[hybrid DFT (HSE06)] rhombohedral yttrium oxide fluoride, Y-site Ag: Ag–O nearest-neighbour bond length for charge +2 = 1.94 Å, Ag displacement from the ideal lattice site, charge state +2 = 0.91 Å, Ag–O nearest-neighbour bond length for charge 0 = 1.94 Å, Ag displacement from the ideal lattice site, charge state 0 = 0.87 Å, Ag–O nearest-neighbour bond length for charge -1 = 2.10 Å, Ag displacement from the ideal lattice site, charge state -1 = 0.22 Å
[DD-RSH-CAM] rutile GeO2 (space group P42/mnm), Ag on Ge's site (remark: this charge state isn't settled): Ag–O nearest-neighbour bond length for charge +1 = 1.94 Å, Ag displacement from the ideal lattice site, charge state +1 = 0.00 Å, Ag–O nearest-neighbour bond length for charge 0 = 1.94 Å, Ag displacement from the ideal lattice site, charge state 0 = 0.00 Å, Ag–O nearest-neighbour bond length for charge -1 = 2.04 Å, Ag displacement from the ideal lattice site, charge state -1 = 0.00 Å